Computed values

Calculations on tetradymite-type Sb2SeTe2 (under +2.25% shear between [11-20] and [0001]) with PBE+D3(BJ) yield an E_strain of 1.467 meV atom⁻¹ and a shear component of the stress tensor of 0.699 GPa.
Calculations on rhombohedral ordered Cd0.5Zn0.5SnO3 (R3, no. 146) (ε_[11-20] = -0.5%, uniaxial) with DFT-LDA yield an E_strain of 0.179 meV atom⁻¹ and a uniaxial stress (+ tensile, − compressive) of -0.959 GPa.